Calculated properties

Q: What does rigid-ion Morse (force field) give for ilmenite-type magnesium metasilicate (biaxially strained by +1.5% in the (11-20) plane)?
A: The energy relative to the unstrained cell is 3.604 meV/atom and the mean in-plane stress, positive in tension is 3.899 GPa.

Task: estimate the r²SCAN result for tetragonal yttrium niobate (I41/a) (biaxially strained by +2% in the (001) plane) (remark: doubtful: two programs disagree under PBEsol).
Answer: energy relative to the unstrained cell 9.504 meV/atom

Q: What does MACE-MPA-0 (machine-learned potential) give for Ca2HfBiO6 (R3) (+1% uniaxial strain along [1-100])?
A: The energy relative to the unstrained cell is 0.718 meV/atom and the uniaxial stress, positive in tension is 1.602 GPa.

Q: What does PET-OMat-S (machine-learned potential) give for TaRhCo2 (P4/mmm) (-2% biaxial strain in the (100) plane)?
A: The energy relative to the unstrained cell is 12.16 meV/atom and the mean in-plane stress, positive in tension is -7.724 GPa.

Task: estimate the HSE result for orthorhombic LaY2O4 (Cmcm) (biaxially strained by -1.5% in the (001) plane).
Answer: energy relative to the unstrained cell 5.948 meV/atom and mean in-plane stress, positive in tension -4.296 GPa

Task: estimate the PET-MAD-S 1.6 (machine-learned potential) result for monoclinic BiAs3Se6 (P21/m) (biaxially strained by -1.5% in the (001) plane).
Answer: energy relative to the unstrained cell 2.273 meV/atom and mean in-plane stress, positive in tension -0.864 GPa

Task: estimate the PET-OMat-S (machine-learned potential) result for monoclinic FeAuSb4 (P2/m) (biaxially strained by -1.5% in the (001) plane).
Answer: energy relative to the unstrained cell 4.030 meV/atom and mean in-plane stress, positive in tension -1.809 GPa

Task: estimate the SevenNet-l3i5 (machine-learned potential) result for rhombohedral Ag3GeF7 (R3m) (-1.5% [11-20] uniaxial strain).
Answer: energy relative to the unstrained cell 0.315 meV/atom and uniaxial stress, positive in tension -0.509 GPa

Q: What does PET-OMat-S (machine-learned potential) give for corundum-type titanium sesquioxide ([1-100] axis strained by +3%, remaining dimensions unchanged)?
A: The energy relative to the unstrained cell is 8.218 meV/atom and the uniaxial stress, positive in tension is 8.222 GPa.

Q: What does SevenNet-0 (machine-learned potential) give for monoclinic GaAl2P3 (Cc) (-2% [100] uniaxial strain)?
A: The energy relative to the unstrained cell is 2.182 meV/atom and the uniaxial stress, positive in tension is -1.683 GPa.

Q: What does GGA-PBEsol give for orthorhombic In5P3Sb2 (Imm2) (biaxially strained by +1.5% in the (001) plane)?
A: The energy relative to the unstrained cell is 2.837 meV/atom and the mean in-plane stress, positive in tension is 1.043 GPa.

Task: estimate the GGA-PBEsol result for Ba3SrMg4 (P4/mmm) (-1.5% uniaxial strain along [001]) (remark: doubtful).
Answer: energy relative to the unstrained cell 0.061 meV/atom

Task: estimate the HISS result for hexagonal CaIrO3 (calcium iridate) (P6322) (biaxially strained by +1.5% in the (0001) plane) (remark: doubtful).
Answer: energy relative to the unstrained cell 3.978 meV/atom

Task: estimate the PET-OMAD-S (machine-learned potential) result for SiTe2 (Pa-3) (-0.8% uniaxial strain along [111]).
Answer: energy relative to the unstrained cell 0.145 meV/atom and uniaxial stress, positive in tension -0.217 GPa

Task: estimate the PET-OMat-S (machine-learned potential) result for K2MnGeF6 (R-3) (-1% biaxial strain in the (0001) plane).
Answer: energy relative to the unstrained cell 0.908 meV/atom and mean in-plane stress, positive in tension -0.891 GPa

Task: estimate the GGA-PBEsol result for tetragonal CuAlSiTe4 (I-4) (ε_biax = -3% in the (001) plane, all other strains zero).
Answer: energy relative to the unstrained cell 12.94 meV/atom and mean in-plane stress, positive in tension -2.578 GPa

Task: estimate the rVV10 result for SnSe (P21/m) (-1% uniaxial strain along [100]).
Answer: energy relative to the unstrained cell 0.200 meV/atom and uniaxial stress, positive in tension -0.252 GPa

Task: estimate the PET-OMat-S (machine-learned potential) result for rhombohedral Zr3TaC2N2 (R-3m) (ε_biax = +2% in the (0001) plane, all other strains zero).
Answer: energy relative to the unstrained cell 16.71 meV/atom and mean in-plane stress, positive in tension 10.65 GPa

Q: What does SevenNet-0+D3(BJ) (machine-learned potential) give for Cd3Zn5S6Te2 (P3m1) (+0.8% biaxial strain in the (0001) plane)?
A: The energy relative to the unstrained cell is 0.912 meV/atom and the mean in-plane stress, positive in tension is 0.763 GPa.

Task: estimate the PET-OMAD-S (machine-learned potential) result for trigonal GaAl3AsSb3 (P3m1) (biaxially strained by +2% in the (10-10) plane).
Answer: energy relative to the unstrained cell 7.258 meV/atom and mean in-plane stress, positive in tension 2.052 GPa

Task: estimate the PET-OMat-S (machine-learned potential) result for tetragonal La2CoNiCu2Si4 (P4mm) (biaxially strained by +1.5% in the (110) plane).
Answer: energy relative to the unstrained cell 3.712 meV/atom and mean in-plane stress, positive in tension 2.382 GPa

Q: What does GGA-PBEsol give for Cd4Mg3S2Se5 (R3m) (+1.2% biaxial strain in the (11-20) plane)?
A: The energy relative to the unstrained cell is 2.206 meV/atom and the mean in-plane stress, positive in tension is 1.540 GPa.

Q: What does MACE-MPA-0 (machine-learned potential) give for tetragonal BaVNiP2 (I-4m2) (ε_biax = +2% in the (001) plane, all other strains zero)?
A: The energy relative to the unstrained cell is 8.102 meV/atom and the mean in-plane stress, positive in tension is 3.175 GPa.

Q: What does PET-OMat-S (machine-learned potential) give for tetragonal MnAgIn2Te4 (I-42m) (biaxially strained by +1.5% in the (001) plane)?
A: The energy relative to the unstrained cell is 1.317 meV/atom and the mean in-plane stress, positive in tension is 0.411 GPa.